Calculated properties

Calculations on Ga2In2BN5 in Imm2 with hybrid DFT (HSE06) yield a calculated VBM–CBM gap of 1.86 eV.
Calculations on Ga2S2Te in I41md with WC yield a cell volume per atom of 25.4 A^3/atom.
With PET-OMAD-S+D3(BJ) (machine-learned potential), we obtain for YSc2In2N5 in R-3m an arithmetic mean of the Voigt and Reuss shear moduli of 108.0 GPa, a VRH Young's modulus of 272.4 GPa, a single-crystal elastic constant C11 of 360.6 GPa, a single-crystal elastic constant C12 of 117.7 GPa, a single-crystal elastic constant C13 of 104.5 GPa and a single-crystal elastic constant C33 of 335.7 GPa.
Calculations on Ag3Cu2 in C2/m with PET-OMAD-S (machine-learned potential) yield a compression modulus of 129 GPa.
With DFT (r2SCAN), we obtain for Zr2NiS4 in Cm a cell volume per atom of 19.4 A^3/atom.
With DFT (r2SCAN), we obtain for In3TeIS in P3m1 (keeping the In3TeSeS lattice) a direction-averaged Drude plasma frequency of 3.719 eV, an unscreened plasma energy in the basal plane of 4.023 eV, a Drude plasma energy ħω_p along the c axis of 3.020 eV, a ρ0λ averaged over transport directions of 22.84 10⁻¹⁶ Ω m², an in-plane ρλ product of 19.53 10⁻¹⁶ Ω m² and a ρ × λ parallel to the c axis of 34.54 10⁻¹⁶ Ω m².
Calculations on AgZn5 in P-62m with DFT (PBEsol) yield a room-temperature resistivity of 5.7 μΩ·cm.
With r²SCAN+SOC, we obtain for AcGaF6 in R-3m (remark: doubtful) a directionally averaged hole effective mass (harmonic mean) of 2.635 m_0.
Calculations on MgBePb2P4 in I-4 with DFT (PBEsol) yield an arithmetic mean of the Voigt and Reuss shear moduli of 29.88 GPa, a VRH Young's modulus of 77.03 GPa, a single-crystal elastic constant C11 of 82.69 GPa, a single-crystal elastic constant C12 of 49.09 GPa and a single-crystal elastic constant C13 of 47.32 GPa.
With DFT (LDA), we obtain for Na3PO4 in I-42m a cell volume per atom of 13.0 A^3/atom.
With r²SCAN-L, we obtain for Sc2AuIn in P4/mmm (at 1 GPa) a cell volume per atom of 20.8 A^3/atom.
With DFT (r2SCAN), we obtain for RuPt7 in Fm-3m an electron-phonon coupling constant λ of 0.571 and an electronic MFP λe (T = 300 K) of 2.909 nm.